compound	symmetry	case	method	remark	result	observed
orthorhombic Al₃CuAgNi₃	Pmm2	-	TM	-	ΔEf -0.22 eV atom⁻¹	-
rhombohedral Pb₄Zn₃S₃Se₄	R3m	-	DFT (PBEsol)	-	mean atomic volume 23.2 A^3/atom	-
trigonal MoTiNbS₆	P3m1	+2% (0001) biaxial strain	DFT (LDA)	doubtful: the average over energy may be far from the value at the Fermi level itself, and can even change the other way	density of states within about 0.2 eV of the Fermi energy 0.543 states/eV per atom	-
InGeTe3	P-31m	-	DFT (r2SCAN)	-	calculated minimum direct band gap 0.992 eV	-
triclinic SbPS₂Se₂	P1	-	DFT (PBEsol)	-	mh* (harmonic average over directions) 1.109 m_0; G_Hill 10.30 GPa; Hill Young's modulus EH 25.73 GPa; Hill-averaged Poisson ratio 0.249; polycrystalline P-wave velocity 2.751 km/s	-
monoclinic Mg₂Ge₃ZnO₆	Pm	in the Mg₂Sn₃ZnO₆ lattice	r2SCAN+rVV10	-	absorption edge at α = 10 μm⁻¹ 2.741 eV; reflectance R at λ = 589 nm 16.38 %; index of refraction at 589 nm 2.354; 589 nm extinction coefficient 0.107; index of refraction at 193 nm 1.907; 193 nm extinction coefficient 1.126	-
tetragonal AuFeCaSi₂	I4̄m2	-	DFT (PBEsol)	not the ground state	density of states within about 0.2 eV of the Fermi energy 0.743 states/eV per atom; spin polarisation near the Fermi level -24.92 %; maximum atom-resolved spin moment 1.659 Bohr magnetons	-
trigonal Sn₂ScN₃	P3̄m1	-	DFT (LDA)	-	density of states within about 0.2 eV of the Fermi energy 0.170 states/eV per atom	-
orthorhombic GaAlCoY	Cmc2₁	-	DFT (PBEsol)	-	ΔEf -0.57 eV atom⁻¹	-
FePtO3	Cmmm	-	TPSS	-	calculated Eg 0.00 eV	-
cubic HgKH₃	Pm3̄m	-	hybrid DFT (HSE06)	-	density of states within about 0.2 eV of the Fermi energy 0.101 states/eV per atom	-
Ti5ZnGa2	I4/mmm	-	SevenNet-0 (machine-learned potential)	-	ΔEf -0.35 eV atom⁻¹	-
In2Ga3Al3As8	P3m1	P3m1 order with 40% unlike pairs	DFT (r2SCAN)	-	calculated minimum direct band gap 0.583 eV	-
hexagonal Zn₆Gd₂Ca	P6/mmm	-	MACE-MPA-0 (machine-learned potential)	-	ΔEf -0.35 eV atom⁻¹	-
trigonal Sn₃Hf₂S₂Se₈	P3m1	+3% (0001) biaxial strain	HSE06+D3	-	calculated minimum direct band gap 1.749 eV; energy difference ΔE with respect to the unstrained lattice 19.34 meV per atom; mean in-plane stress σ∥ (positive = tensile) 3.789 GPa	-
WMoO6	-	sheet	SCAN	doubtful	CBM depth below vacuum 7.55 eV	-
orthorhombic Li₃RhLa₄	Pmm2	in the La₄RhCu₃ lattice	DFT (r2SCAN)	-	bulk elastic modulus 38 GPa	-
trigonal WSi₄C₅	P3m1	-	DFT (r2SCAN)	-	calculated Eg 0.00 eV	-
hexagonal YTeF	P6₃/mmc	-	DFT (r2SCAN)	-	mean atomic volume 24.5 A^3/atom	-
monoclinic NbFeO₄	P2/c	(001)-plane biaxial strain: +2%, cell clamped out of plane	hybrid DFT (HSE06)	-	calculated Eg 3.20 eV	unstrained NbFeO4 (monoclinic, P2/c): optical gap = 2.04 eV (powder, diffuse reflectance)
monoclinic PtNbS₂Se₂	Pm	-	rev-vdW-DF2	-	mean atomic volume 20.4 A^3/atom	-
SrLuCuS2Se	Cmcm	-	AK13	-	mh* (harmonic average over directions) 0.936 m_0	-
CsCl-type CoSi	-	uniaxial strain ∥ [001]: -0.8%	DFT (r2SCAN)	-	crystal density 6.874 g cm⁻³; avg. NN distance rNN 2.390 angstrom; minimum distance from Co to its nearest neighbors 2.390 angstrom; distance from cobalt to the furthest atom in its first coordination sphere 2.390 angstrom; average lateral strain 0.269 %	unstrained CoSi (cubic, P213): density = 6.65 g/cm³
monoclinic AlAgY	C2/m	-	PET-OMat-S (machine-learned potential)	-	θD^el 282.0 K	-